First-principles data

At the PBEsol ΔSCF on r2SCAN+rVV10 geometries level, a surface Ru atom (bonded to 9 Ru, and to 2 C and Ru of the adsorbate; level with the adsorbate-free surface's top heavy atom) beside the adsorbed product of the step Ru(dmbd)(CO)3 → Ru(dmbd)(CO)2* + CO* (dmbd = 2,3-dimethylbutadiene) on adsorbate-free Ru(0001) (adsorbate coverage of 0.99 per nm²) (remark: its lab check passed, but had no case like this; the product may have lower forms) shows a core-level Ru 3d5/2 binding energy (from the Fermi level, calibrated to one measured line) of 279.81 eV and a core-level Ru 3d5/2 binding-energy shift (relative to the substrate's own line) of -0.18 eV.